Si interstitial near the SiO₂/Si₃N₄ interface, interface 2, 6.6 Å deep in a-Si₃N₄, charge +4 bonded to 4 N, charge -2 bonded to 1 H + 2 N + 1 Si by TASK (remark: one site in one model; a metastable level in HSE06; its rebonding leaves an atom further out short of a bond; the defect moves or rebonds away from this site; not converged with the cell's size; the same calculation in HSE06 missed its lab check) → E(+2/+1) − EV, with EV of amorphous Si₃N₄ 1.64 eV, E(+1/0) − EV, with EV of amorphous Si₃N₄ 1.46 eV